Computed values

orthorhombic PtSi (space group Pnma), uniaxially strained by +3% along [001] / PBE / DOS near E_F (about ±0.2 eV): 0.258 states/eV per atom
cubic Fe (space group Fm-3m) / WC (remark: doubtful) / DOS near E_F (about ±0.2 eV): 1.606 states/eV per atom / average v_F: 3.781 10⁵ m/s
Fe2S3 (space group R-3c) / PBE (remark: doubtful) / DOS near E_F (about ±0.2 eV): 0.486 states/eV per atom
Nb2CSi (space group Pmmn), at 12 GPa / SCAN / DOS near E_F (about ±0.2 eV): 0.532 states/eV per atom
trigonal MoReS3Se (space group P3m1) / PBE / DOS near E_F (about ±0.2 eV): 0.597 states/eV per atom / near-E_F spin polarization: 2.38 % / maximum local spin moment: 0.086 μ_B
orthorhombic Mo-Re compound Mo2Re (space group Fmmm) / PBEsol / DOS near E_F (about ±0.2 eV): 0.875 states/eV per atom / average v_F: 6.567 10⁵ m/s
monoclinic Co-Pd-Ni compound CoPd2Ni (space group P2/m) / PBE / DOS near E_F (about ±0.2 eV): 1.322 states/eV per atom / average v_F: 2.512 10⁵ m/s / near-E_F spin polarization: -76.95 % / maximum local spin moment: 1.943 μ_B
hexagonal Ag-Cu-Sn compound AgCu2Sn (space group P-6m2) / PBE / DOS near E_F (about ±0.2 eV): 0.352 states/eV per atom / average v_F: 8.745 10⁵ m/s